Computed values

[DD-RSH-CAM] YInSc2Al2N6 (space group Cm), shear strain of +4.5% between the [001] and [010] directions: calculated lowest direct bandgap = 2.893 eV
[PBE0+SOC] BaO3 (space group Aea2): calculated lowest direct bandgap = 5.222 eV, isotropic shear modulus μ (Hill approximation) = 15.87 GPa, Hill-averaged Young's modulus = 43.00 GPa, Hill-averaged Poisson ratio = 0.355, longitudinal wave speed cL in a polycrystal = 3.944 km s⁻¹, aggregate shear-wave velocity VS = 1.871 km s⁻¹